Computed values

Crystal; System; Method; Remark; Bader charge on Cl in the ground state [e]; Cl Bader charge (core-hole state, incl. hole charge) [e]; Core-hole-induced increase in the adsorbate's Bader electron count (overestimates CT)
bare AlN(10-10); Cl atom (bonded to Al of the surface) of reacted SiHCl3 (split into Cl2HSi (on Al and N) and Cl (on Al)), coverage 1.08 per nm²; r2SCAN on r2SCAN+rVV10 geometries; other products may be lower; -0.80; -0.02; 0.16